Computed values

Compound  Symmetry  System  experimental value  Method  Result
Hf₂MoN₄W  C2/m, no. 12  -  -  PET-OMat-S (machine-learned potential)  lowest q = 0 optical phonon frequency ν_opt (minus sign if imaginary) -154.8 cm⁻¹
GeSi₂  I4̄m2, no. 119  +1% equibiaxial strain in (001)  -  MACE-MPA-0 (machine-learned potential)  lowest q = 0 optical phonon frequency ν_opt (minus sign if imaginary) 105.2 cm⁻¹
Cd₂SeTe₂Zn  P3m1, no. 156  -  -  Stillinger-Weber (force field)  lowest q = 0 optical phonon frequency ν_opt (minus sign if imaginary) 48.62 cm⁻¹
ordered Sn₀.₁₂₅Si₀.₈₇₅  Pm, no. 6  -  -  GFN1-xTB (tight binding)  lowest q = 0 optical phonon frequency ν_opt (minus sign if imaginary) 42.48 cm⁻¹
InAlAsSb  R3m  -  -  DFT (PBE)  lowest q = 0 optical phonon frequency ν_opt (minus sign if imaginary) 45.68 cm⁻¹
ilmenite-type GeMgO₃  -  -  GeMgO3 (phase not stated): refractive index 1.759 (at 589 nm, greatest principal value)  DFT (PBEsol)  lowest q = 0 optical phonon frequency ν_opt (minus sign if imaginary) 197.2 cm⁻¹; average electronic part of the relative permittivity 3.612; long-wavelength index of refraction (isotropic average) 1.901; optical anisotropy Δn (n_e − n_o) -0.091
L12 AlFe₃  -  -  -  DFT (PBEsol)  lowest q = 0 optical phonon frequency ν_opt (minus sign if imaginary) 231.8 cm⁻¹
GeSi₁₁  Pmm2, no. 25  [010] axis strained uniaxially by +1%  -  MACE-MPA-0 (machine-learned potential)  lowest q = 0 optical phonon frequency ν_opt (minus sign if imaginary) 88.43 cm⁻¹